First-principles data

Pb$_{2}$Zr$_{3}$S$_{8}$ [C2/m] was studied in r2SCAN+rVV10, where its avg. Bader vol. (Pb) equals 25.7 Å³, its avg. Bader vol. (Zr) equals 12.5 Å³ and its avg. Bader vol. (S) equals 29.8 Å³.

Within r²SCAN, VWMo$_{3}$ [Cmcm] is found to have an avg. Bader vol. (V) of 10.9 Å³, an avg. Bader vol. (W) of 16.7 Å³ and an avg. Bader vol. (Mo) of 16.1 Å³.

KReF$_{5}$ [C2/c] was studied in r²SCAN, where its avg. Bader vol. (K) equals 20.0 Å³, its avg. Bader vol. (Re) equals 11.9 Å³ and its avg. Bader vol. (F) equals 16.6 Å³.

K$_{5}$VO$_{4}$F$_{2}$ [Amm2] was studied in r²SCAN, where its avg. Bader vol. (K) equals 19.9 Å³, its avg. Bader vol. (V) equals 7.8 Å³, its avg. Bader vol. (O) equals 19.0 Å³ and its avg. Bader vol. (F) equals 18.1 Å³.

Ba2Ag3AuZn4 [P-4m2] was studied in r²SCAN, where its avg. Bader vol. (Ba) equals 26.8 Å³, its avg. Bader vol. (Ag) equals 25.3 Å³, its avg. Bader vol. (Au) equals 27.2 Å³ and its avg. Bader vol. (Zn) equals 18.6 Å³.

Within r²SCAN, YAgW$_{2}$O$_{8}$ [P-1] is found to have an avg. Bader vol. (Ag) of 17.7 Å³, an avg. Bader vol. (Y) of 12.6 Å³, an avg. Bader vol. (W) of 9.3 Å³ and an avg. Bader vol. (O) of 13.2 Å³.

RhAuSb4 [P21/c] was studied in r²SCAN, where its avg. Bader vol. (Rh) equals 19.6 Å³, its avg. Bader vol. (Au) equals 23.8 Å³ and its avg. Bader vol. (Sb) equals 24.3 Å³.

Within r²SCAN, CdTiTeO6 [P-31c] is found to have an avg. Bader vol. (Cd) of 14.7 Å³, an avg. Bader vol. (Ti) of 6.9 Å³, an avg. Bader vol. (Te) of 8.5 Å³ and an avg. Bader vol. (O) of 13.5 Å³.

Within r²SCAN, Sr$_{4}$Pt$_{2}$Au [R-3m] is found to have an avg. Bader vol. (Sr) of 20.9 Å³, an avg. Bader vol. (Pt) of 43.8 Å³ and an avg. Bader vol. (Au) of 32.2 Å³.

Within r²SCAN, Hf$_{2}$TiPd$_{4}$As$_{4}$ [Pm] is found to have an avg. Bader vol. (Hf) of 13.6 Å³, an avg. Bader vol. (Ti) of 10.9 Å³, an avg. Bader vol. (Pd) of 18.0 Å³ and an avg. Bader vol. (As) of 20.8 Å³.

Within r²SCAN, SrPd$_{3}$B [I4mm] is found to have an avg. Bader vol. (Sr) of 16.0 Å³, an avg. Bader vol. (Pd) of 19.3 Å³ and an avg. Bader vol. (B) of 8.9 Å³.

Ta$_{4}$Ga$_{2}$CN [P-3m1] was studied in r²SCAN, where its avg. Bader vol. (Ta) equals 14.0 Å³, its avg. Bader vol. (Ga) equals 17.2 Å³, its avg. Bader vol. (C) equals 10.4 Å³ and its avg. Bader vol. (N) equals 10.2 Å³.

K$_{5}$AtCl$_{4}$ [R-3m] was studied in r2SCAN+rVV10, where its avg. Bader vol. (K) equals 21.8 Å³, its avg. Bader vol. (At) equals 60.3 Å³ and its avg. Bader vol. (Cl) equals 40.3 Å³.

C$_{5}$H$_{6}$NO$_{7}$V$_{3}$ [P2$_{1}$] was studied in r2SCAN+rVV10, where its avg. Bader vol. (N) equals 13.7 Å³, its avg. Bader vol. (H) equals 5.3 Å³, its avg. Bader vol. (V) equals 7.9 Å³, its avg. Bader vol. (C) equals 11.1 Å³ and its avg. Bader vol. (O) equals 16.7 Å³.

Within r2SCAN+rVV10, RbGdTe$_{4}$ [P4/nbm] is found to have an avg. Bader vol. (Rb) of 29.8 Å³, an avg. Bader vol. (Gd) of 18.6 Å³ and an avg. Bader vol. (Te) of 40.9 Å³.

RbKPdAs [Ama2] was studied in r2SCAN+rVV10, where its avg. Bader vol. (Rb) equals 27.4 Å³, its avg. Bader vol. (K) equals 22.3 Å³, its avg. Bader vol. (Pd) equals 29.2 Å³ and its avg. Bader vol. (As) equals 35.6 Å³.

Within r²SCAN, SrCo$_{2}$In$_{9}$ [P6/mmm] is found to have an avg. Bader vol. (Sr) of 23.7 Å³, an avg. Bader vol. (Co) of 15.2 Å³ and an avg. Bader vol. (In) of 24.8 Å³.

Within r2SCAN+rVV10, C$_{17}$H$_{15}$N$_{5}$O$_{2}$ [P1] is found to have an avg. Bader vol. (C) of 9.8 Å³, an avg. Bader vol. (H) of 5.8 Å³, an avg. Bader vol. (O) of 13.8 Å³ and an avg. Bader vol. (N) of 14.0 Å³.

Within r²SCAN, RbK3Cd2Pb2 [Pm] is found to have an avg. Bader vol. (Rb) of 33.8 Å³, an avg. Bader vol. (K) of 27.2 Å³, an avg. Bader vol. (Cd) of 41.7 Å³ and an avg. Bader vol. (Pb) of 60.2 Å³.

KCeAgS$_{3}$ [Cmcm] was studied in r2SCAN+rVV10, where its avg. Bader vol. (K) equals 21.1 Å³, its avg. Bader vol. (Ag) equals 19.6 Å³, its avg. Bader vol. (Ce) equals 18.4 Å³ and its avg. Bader vol. (S) equals 29.8 Å³.

Ca$_{2}$Pt$_{12}$Ge$_{7}$ [P-3] was studied in r²SCAN, where its avg. Bader vol. (Ca) equals 12.8 Å³, its avg. Bader vol. (Pt) equals 19.6 Å³ and its avg. Bader vol. (Ge) equals 13.0 Å³.

Within r2SCAN+rVV10, NaTl2In3I6 [C2/m] is found to have an avg. Bader vol. (Na) of 10.4 Å³, an avg. Bader vol. (Tl) of 32.0 Å³, an avg. Bader vol. (In) of 30.4 Å³ and an avg. Bader vol. (I) of 48.4 Å³.

Within r2SCAN+rVV10, LiTlMgBr$_{4}$ [P2$_{1}$/m] is found to have an avg. Bader vol. (Li) of 3.9 Å³, an avg. Bader vol. (Tl) of 32.2 Å³, an avg. Bader vol. (Mg) of 6.5 Å³ and an avg. Bader vol. (Br) of 40.7 Å³.

Within r²SCAN, Mg7Pd2In2 [Immm] is found to have an avg. Bader vol. (Mg) of 7.9 Å³, an avg. Bader vol. (Pd) of 43.1 Å³ and an avg. Bader vol. (In) of 39.8 Å³.